When RuRh2Pt (I-4m2, #119) is calculated with SevenNet-l3i5 (machine-learned potential), the lowest optical-branch frequency at the BZ center (negative for an imaginary mode) is 115.5 1/cm.
When InAl5PAs5 (Pmm2, #25) is calculated with DFT (LDA), the theoretical VBM–CBM gap is 1.22 eV.
We ran DFT-PBEsol on RbNa2LaI6 (R3, #146) and found that its E_f is -1.57 eV per atom.
When PbWO4 (Cmcm) is calculated with PET-MAD-S 1.6 (machine-learned potential), the lowest optical-branch frequency at the BZ center (negative for an imaginary mode) is -247.5 1/cm.